First-principles data

With HSE06, we obtain for Be at the Zr position (Be_Zr) in orthorhombic perovskite lead zirconium oxide (Pbam, no. 55) a distance from the Be atom to its nearest neighbour, O (charge 0) of 1.56 Å, a displacement of the Be atom from the lattice site (charge 0) of 1.08 Å, a distance from the Be atom to its nearest neighbour, O (charge -2) of 1.58 Å and a displacement of the Be atom from the lattice site (charge -2) of 1.04 Å. Calculations on Be at the Ta position (Be_Ta) in ferroelectric lithium metatantalate (R3c, no. 161) with DD-RSH-CAM (remark: this charge state isn't settled) yield a distance from the Be atom to its nearest neighbour, O (charge 0) of 1.58 Å, a displacement of the Be atom from the lattice site (charge 0) of 0.86 Å, a distance from the Be atom to its nearest neighbour, O (charge -3) of 1.55 Å and a displacement of the Be atom from the lattice site (charge -3) of 1.00 Å. With DD-RSH-CAM, we obtain for Be on Hf's site in HfSiO4 (I41/amd) a distance from the Be atom to its nearest neighbour, O (charge -1) of 1.54 Å, a displacement of the Be atom from the lattice site (charge -1) of 1.21 Å, a distance from the Be atom to its nearest neighbour, O (charge -2) of 1.55 Å and a displacement of the Be atom from the lattice site (charge -2) of 1.17 Å.